compound & symmetry & case & method & result \\
\hline
TaNbSe8 & P422 & -1.5% biaxial strain in the (001) plane & PET-OMAD-S (machine-learned potential) & V/N 21.4 Å^3/atom \\
ordered In$_{0.5}$Ga$_{0.5}$S & R3m, no. 160 & - & PET-OMAD-S+D3(BJ) (machine-learned potential) & G$_{VRH}$ 23.87 GPa; Young's modulus E in the Hill approximation 60.13 GPa; single-crystal elastic constant C11 102.2 GPa; single-crystal elastic constant C12 34.68 GPa; single-crystal elastic constant C13 17.15 GPa; single-crystal elastic constant C33 55.86 GPa \\
SnTi$_5$P$_6$ & C2/m, no. 12 & - & SevenNet-0 (machine-learned potential) & G$_{VRH}$ 46.98 GPa; Young's modulus E in the Hill approximation 121.8 GPa \\
Ti$_3$VSi$_4$ & Pmmm, no. 47 & biaxial ε$_∥$ = +0.5%, (001) plane & DFT (PBEsol) & a-axis length 3.517 Å; length of lattice vector b 4.205 Å; lattice parameter c 7.485 Å; D$_{calc}$ 4.603 g cm⁻³; mean nearest-neighbour distance 2.555 Å; minimum first-shell distance around V 2.538 Å \\